Task: estimate the r²SCAN result for a LiMgPdSn(110) slab (No. 216) (4.5 Å thick).
Answer: WF 3.81 eV

Task: estimate the BEEF-vdW result for a MoRuAl(110) slab (No. 107) (4.2 Å thick).
Answer: WF 4.81 eV

Task: estimate the r2SCAN+rVV10+SOC result for a Sc3Pd2In3(10-10) slab (No. 189) (12.8 Å thick).
Answer: WF 3.71 eV

Q: What does HSE give for a (101) film of CaCu4Zn2 (about 8 Å thick (on the ordered crystal's own axes), with Ag for the outermost Cu)?
A: The WF is 4.24 eV.

Task: estimate the GGA-PBEsol result for an YHfNi2Al4(010) slab (No. 38) (8.1 Å thick).
Answer: WF 4.20 eV

Task: estimate the BEEF-vdW result for an YTi2Co2(100) slab (No. 139) (12.3 Å thick).
Answer: WF 3.86 eV

Q: What does r²SCAN give for a Ti2Cu3Al(100) slab (No. 65) (8.3 Å thick) (remark: doubtful)?
A: The WF is 4.31 eV.

Q: What does MS-B86bl give for the (110) surface of Mg2RhAu (P4/mmm) (6.9 Å film)?
A: The WF is 4.16 eV.

Task: estimate the r2SCAN-L result for the (010) surface of Ti3Ir2NiIn2Al (Amm2) (19.0 Å film).
Answer: WF 4.29 eV

Q: What does optB88-vdW give for the (010) surface of Au2ZnAl2 (Pmmn) (10.8 Å film)?
A: The WF is 4.87 eV.

Task: estimate the HSE result for an IrNi5Zn6(010) slab (No. 65) (12.2 Å thick).
Answer: WF 4.53 eV

Q: What does r2SCAN+rVV10 give for a MgScNi(001) slab (No. 63) (5.7 Å thick)?
A: The WF is 3.70 eV.

Task: estimate the HSE result for a V3Cr3Ge2(10-10) slab (No. 155) (9.4 Å thick).
Answer: WF 4.14 eV

Task: estimate the r²SCAN result for an IrIn2O6(001) slab (No. 136) (19.7 Å thick).
Answer: WF 4.74 eV

Q: What does r²SCAN give for the (11-20) surface of HfZrCSb (P-3m1) (6.8 Å film)?
A: The WF is 3.81 eV.

Q: What does HSE give for a Sc2C(11-20) slab (No. 164) (8.2 Å thick)?
A: The WF is 2.96 eV.

Task: estimate the GGA-PBEsol result for a Ni2AgIn2(11-20) slab (No. 156) (6.4 Å thick).
Answer: WF 4.51 eV

Q: What does DFT-LDA give for a Nb5Mo(010) slab (No. 65) (13.7 Å thick)?
A: The WF is 4.35 eV.

Q: What does SOGGA give for a HfRhCuZn(110) slab (No. 216) (8.7 Å thick)?
A: The WF is 4.43 eV.

Task: estimate the DFT-LDA result for a tetragonal Cs2AgF4(100) slab (11.1 Å thick).
Answer: WF 5.05 eV

Task: estimate the DFT-LDA result for a Sr4Pt2Au(10-11) slab (No. 166) (8.8 Å thick).
Answer: WF 2.69 eV

Q: What does GGA-PBEsol give for a VSnO2(11-20) slab (No. 166) (9.1 Å thick) (remark: doubtful: the cells may be in different spin or electronic states, so their differences needn't come from the stated change)?
A: The WF is 3.82 eV.

Q: What does vdW-DF2 give for the (11-20) surface of Sc4Au2AgGa (R-3m) (9.5 Å film)?
A: The WF is 4.05 eV.

Q: What does r²SCAN give for an Ir2Sn3(110) slab (No. 15) (10.3 Å thick)?
A: The WF is 4.51 eV.